Computed values

r2SCAN+D3(BJ) run on TiPtSe4 (space group C2/m), sheet, 2 layers finished: ionization energy = 5.58 eV
GGA-PBEsol run on Tl2CdGeS4 (space group I-42m) (remark: without LO-TO splitting) finished: top optical phonon = 368 cm-1